DFT results

| formula | symmetry | system | functional | remark | result |
|---|---|---|---|---|---|
| Ti2CN | Pmmn | +0.8% uniaxial strain along [010] | PBEsol | - | volume 9.6 Å³ per atom |
| PbRuO3 | Pm-3m, No. 221 | - | PBE | - | density of states within about 0.2 eV of the Fermi level 0.474 states/eV per atom; spin polarisation near the Fermi level -12.56 %; largest spin moment on one atom 0.993 μB |
| Fe2CoNi | Pmmm, No. 47 | - | PBEsol | - | net magnetic moment 1.75 μB per atom |
| Pb2TiSnO6 | P4/mmm, No. 123 | at p = 10 GPa | PBEsol | - | change in volume -4.955 % |
| Cd2Mn3O8 | C2/m, No. 12 | -3% biaxial strain parallel to (010) | LDA | - | net magnetic moment 0.69 μB per atom |
| KLaTi2O6 | Fm-3m, No. 225 | - | LDA | - | mean electron effective mass 0.53 electron masses |
| MgCdF4 | Cmmm | - | HSE06@PBE | - | theoretical band gap 6.27 eV |
| MoReS4 | P-3m1, No. 164 | - | LDA | - | volume 16.5 Å³ per atom |
| Ti5SnC6 | C2/m, No. 12 | - | PBE | - | mean distance from the C site to its 6 nearest neighbours 2.207 Å |
| Na4Br3Cl | Pm-3m, No. 221 | - | BLYP | - | mean electron effective mass 0.36 electron masses |
| Ba2TiSnO6 | P4/mmm, No. 123 | uniaxial [001] strain of +1% | r²SCAN | doubtful | hole mass (harmonic mean over directions) 1.166 m_e |
| Nb2CuAl | Pmmm | - | r²SCAN | - | density of states within about 0.2 eV of the Fermi level 0.562 states/eV per atom; mean Fermi velocity 4.096 10⁵ m/s |
| CoCu7In4 | P-3m1, No. 164 | - | PBEsol | - | volume 14.2 Å³ per atom |
| Hf2TaNbN4 | P-6m2, No. 187 | P-6m2 chemical order, 40% hetero-pairs | PET-MAD-S 1.6 (machine-learned potential) | - | volume 11.0 Å³ per atom |
| Ru3Pt | Pm-3m, No. 221 | in the unit cell of Fe3Pt | PBEsol | - | density of states within about 0.2 eV of the Fermi level 0.834 states/eV per atom; mean Fermi velocity 7.116 10⁵ m/s; shear modulus (Hill average) 290.6 GPa; Young's modulus (Hill average) 739.2 GPa; elastic constant C11 813.7 GPa; elastic constant C12 402.5 GPa |
| 1T-hafnium(IV) sulfide | P-3m1, No. 164 | +1% biaxial strain parallel to (0001) | LDA | - | energy relative to the unstrained cell 2.093 meV/atom; mean in-plane stress, positive in tension 1.721 GPa |